LaPd2Pt2Ag (space group Imm2, no. 44) by PBEsol+DMFT → largest lasting moment of a d shell in the paramagnet 0.038 μB, largest instantaneous moment of a d shell 0.755 μB, mass enhancement of the quasiparticles 1.026
Ti4CN (space group I-4m2) by AM05 → density of states within about 0.2 eV of the Fermi level 0.542 states/eV per atom
Cr2Ru3Ir3 (space group Fmmm) by PBEsol → computed band gap 0.00 eV
rucklidgeite (PbBi2Te4) by rVV10 (remark: without LO-TO splitting) → highest zone-center phonon frequency 132 cm⁻¹
Sc5AuS8 (space group F-43m, no. 216), on the lattice of Sc5AgS8 by HSE06 → computed smallest direct gap 1.844 eV
AlPOSe3 (space group P1, no. 1) by r2SCAN → formation energy -0.97 eV per atom
Ta2Se (space group P4/nmm), +2% biaxial strain in the (001) plane by rVV10 → lowest optical phonon at the zone centre (negative if imaginary) 45.12 cm⁻¹
VW2CN2 (space group Amm2, no. 38) by BLYP → computed band gap 0.00 eV
LaCN2Br (space group P2_1/m, no. 11) by r2SCAN → mean distance from the Br site to its 16 nearest neighbours 3.365 Å
K2CuIrH6 (space group P-3m1) by PBEsol+SOC → elastic constant C13 0.37 GPa, elastic constant C33 167.8 GPa, elastic constant C44 2.67 GPa, Poisson's ratio (Hill average) 0.300
magnesium boronitride (space group P4/mmm, no. 123), started as Pmmm by WC (remark: doubtful: the gap is so narrow that the bands may be crossed or inverted) → computed band gap 0.04 eV
Mg3HgZn4Se8 (space group P3m1, no. 156) by PBEsol → lowest optical phonon at the zone centre (negative if imaginary) 17.41 cm⁻¹, lattice thermal conductivity across the c axis at 300 K 3.925 W/(m K)